Compound, Symmetry, Functional, Remark, Net moment [μB per atom]
PbTeO₄ (lead(II) tellurate), P2₁/c, r²SCAN, -, 0.0
Hg₃O, P3₁21, r²SCAN+D4, -, 0.0
LaSbTe₃, Pnma, rev-vdW-DF2, -, 0.0
Sn2O, Imma, r²SCAN, -, 0.0
ZnMnSe₂, P4̄m2, HSE06, -, 0.0
NaAgTiSe₃, P3̄1m, r²SCAN+rVV10, -, 0.0
In₄Bi₃Sb, P4mm, r²SCAN+rVV10, -, 0.0
2H-vanadium(IV) sulfide, -, HSE06, the magnetic order is undecided, 0.0
ordered In₀.₅Ga₁₂.₅N₂, R3̄m, r²SCAN, -, 0.0
Ti₃Ta₄W₁₂Ru₄Os₄Sn₃, Cmmm, r²SCAN, -, 0.0
AuScTe2, R3m, HSE06, -, 0.0
ScTaOs₂, Fm3̄m, r²SCAN, -, 0.0
Cr2N, P21/c, r²SCAN, -, 0.0
Mn₁₆Ge₃SbTe₈, Cmmm, r²SCAN, -, 0.0
KBaBi, Pnma, optB88-vdW, -, 0.0
CaBi₂Te₄, R3̄m, r²SCAN+rVV10, -, 0.0
Ga₂GeO₅, C2/m, r²SCAN, -, 0.0
CrSiS3, P-31m, r²SCAN+rVV10, -, 0.0
Li₃W₂N₄, P6̄m2, r²SCAN, the magnetic order is undecided, 0.0
ThFe₂P₂, P3₂21, r²SCAN, -, 0.0
MgMoOs2, Fm-3m, r²SCAN+rVV10, -, 0.0
cubic BZO, Pm3̄m, PBEsol, -, 0.0
CaAg, Cmcm, r²SCAN+rVV10, -, 0.0
BaSr₂O₂(O₂), I4/mmm, HSE06, -, 0.0